Calculated properties

r²SCAN+rVV10 predicts that Mo(CO)6 adsorbed on bare monoclinic HfO2(-111) (coverage 0.76 per nm², intact) has a shortest bond length between an O atom of the adsorbate and an Hf atom of the surface of 2.19 Å, a shortest bond length between an C atom of the adsorbate and an O atom of the surface of 1.33 Å, a largest Mo-C bond length change upon adsorption of 0.150 Å and a largest C-O bond length change upon adsorption of 0.132 Å.